| Compound | Symmetry | Case | Method | Remark | Result |
|---|---|---|---|---|---|
| aluminate sodalite Cd4Al6O12Te | - | neutral cadmium self-interstitial (Cd_i), relative to the pure elements, supercell of 46 atoms | optB88-vdW | doubtful: it includes the strain energy of another functional's geometry | formation energy 1.98 eV |
| triclinic Sn2Ge5 | P-1, #2 | substitutional antimony impurity at the germanium site (SbGe) (site 2 of 5), 1 in every 20 substituted | PET-OMat-S (machine-learned potential) | - | substitution energy 0.37 eV |
| rhombohedral ordered Hg0.25Zn0.75S | R3m, #160 | neutral zinc vacancy (VZn) (site 6 of 6), 48-site supercell | r²SCAN | - | mean radial displacement of the defect's first coordination shell (positive outward) -0.061 Å; maximum displacement of a host atom from its unrelaxed position 0.248 Å |
| trigonal Hg5ZnTe6 | P3m1, #156 | - | HSE | - | calculated electronic gap between occupied and empty levels 0.115 eV |